compound & symmetry & case & theory & remark & classical capture barrier from the configuration-coordinate curves (electron capture at charge 0) [eV] & Marcus capture barrier (electron capture at charge 0) [eV] \\
\hline
hexagonal lanthana & P3̄m1 & interstitial O (Oᵢ), net spin 0 μB at charge 0 and 1 μB at charge -1, in a metastable form at charge 0 & DFT (r2SCAN) & one charge is never the lowest (negative U); one vibration describes it poorly; from an extrapolated curve; such barriers missed their lab check, and real ones can be far lower & 0.06 & 0.00 \\